We ran HSEsol on Cd2HgSe3 [Cc] (+1.5% isotropic strain within the (001) plane) and found that its calculated direct band gap is 0.764 eV, its E_strained − E_unstrained is 3.702 meV/atom and its direction-averaged in-plane stress σ_ip (positive for tension) is 1.395 GPa. When Rb2AuLiSe2 [C2/m] is calculated with GW (G₀W₀@HSE06), the calculated direct band gap is 3.834 eV. We ran MS1 on Al4SbN3 [P21] and found that its calculated direct band gap is 2.104 eV. We ran mBJ on In2GaAsPSb [Cm] (+1.12% shear deformation between [100] and [010]) and found that its calculated direct band gap is 0.524 eV. When SrCa3S4 [P4/mmm] (uniaxial [110] strain of +1.5%, laterally clamped) is calculated with HSE06, the calculated direct band gap is 3.446 eV, the E_strained − E_unstrained is 2.010 meV/atom and the applied uniaxial stress (σ > 0 for tension) is 1.714 GPa. We ran HSE06 on Zn5SSe3Te [Imm2] and found that its calculated direct band gap is 2.104 eV. When SrIn2P2 [P63/mmc] is calculated with GW (G₀W₀@r2SCAN), the calculated direct band gap is 1.028 eV. When Ga6P3As2Sb [Pmm2] is calculated with HSEsol, the calculated direct band gap is 1.421 eV and the direction-averaged hole mass m_h (harmonic mean) is 0.193 m0. We ran SOGGA on Au2GeSiS4 [Fmm2] (in the Ag2GeSiS4 lattice) and found that its calculated direct band gap is 1.008 eV. We ran r2SCAN on Tl3In2Cl2Br3 [Cm] (-1.2% isotropic strain within the (001) plane) and found that its calculated direct band gap is 1.990 eV. When BeZn2Se3 [P3m1] is calculated with PBEsol, the calculated direct band gap is 1.835 eV. When SnSi5C6 [P3m1] is calculated with r2SCAN, the calculated direct band gap is 2.841 eV. We ran HSE06 on TaAlSeCl4 [C2] (on the lattice of TaGaSeCl4) and found that its calculated direct band gap is 1.644 eV. When Cu2HgSnSe3Te [Cm] (-1.5% equibiaxial strain in (010), other strain components zero) is calculated with HSE06 (remark: doubtful), the calculated direct band gap is 0.387 eV. We ran MS-B86bl on Ca2Zn3CdSe4Te2 [P1] and found that its calculated direct band gap is 1.588 eV. When Na4AgCl5 [R-3m] is calculated with r2SCAN, the calculated direct band gap is 3.642 eV.